r²SCAN gives bcc Mo(211) with one adsorbed Ti atom per cell (146 Å² surface cell) a mean Mo-Ti bond length between added atoms and the substrate of 2.82 Å.